First-principles data

Within hybrid DFT (HSE06), PdCs2S2 in Cmc21, #36 is found to have a formation enthalpy of -0.99 eV atom⁻¹.
terbium hexaboride in Pm-3m, #221 was studied in hybrid DFT (HSE06) (remark: doubtful: the cells may be in different spin or electronic states, so their differences needn't come from the stated change), where its magnetic moment equals 0.83 μB/atom.
V substituting for W (next to 6 Se) in W3MoSe3Te5 in P3m1 (1 in 9) was studied in rVV10 (remark: doubtful), where its total spin moment per cell equals 0.250 Bohr magnetons and its highest spin moment of any atom equals 0.161 Bohr magnetons.
A Ga_{Al} center in monoclinic aluminum niobate (16.7% Ga) was studied in DFT (PBEsol), where its theoretical largest E_g near the Fermi energy equals 3.570 eV and its theoretical E_gap (HOMO-LUMO) equals 3.570 eV.
Within hybrid DFT (HSE06), TaWN2 in P3m1 (remark: doubtful: it includes the strain energy of another functional's geometry) is found to have a formation enthalpy of -0.31 eV atom⁻¹.
A Hg_{In} center (site 1 of 3) in GaIn6As7 in I-4m2, #119 (1 in 12) was studied in SOGGA, where its theoretical E_gap (HOMO-LUMO) equals 0.000 eV.
Ti2Pt3Cu3 in R32 was studied in PET-OMat-S (machine-learned potential), where its mean atomic volume equals 14.5 Å^3/atom.
A neutral C interstitial in ScPd2In7 in I4/mmm (30-atom cell) was studied in SOGGA, where its D(E) averaged from about 0.4 eV below to about 0.4 eV above E_F equals 0.362 states/eV per atom.
Within DFT (r2SCAN), Co3Rh2 (101) in I4/mmm, #139 (5.1 Å film) (remark: doubtful: it includes the strain energy of another functional's geometry) is found to have a surface energy of 2.37 J/m^2.
Within DFT (r2SCAN), BiAu4Pd5 (110) in P4/mmm, #123 (7.1 Å film) (remark: doubtful: the cells may differ in a second way, such as a distortion that only some of them made, so their differences needn't come from the stated change) is found to have an electron work function of 4.99 eV.
Zn2MgSe2Te in Cm, #8 was studied in DFT (r2SCAN), where its threshold energy for strong absorption (10 per micrometer) equals 3.309 eV, its reflectance (589 nm) equals 21.41 %, its index of refraction n for 589 nm light equals 2.720, its extinction coefficient k at 589 nm equals 0.079, its index of refraction n for 193 nm light equals 2.021 and its extinction coefficient k at 193 nm equals 2.019.
A neutral V_{Cl} center (site 2 of 3) in rubidium copper trichloride in C2/c, #15 (40-atom cell) was studied in DFT (PBEsol) (remark: doubtful), where its total spin moment per cell equals 7 Bohr magnetons.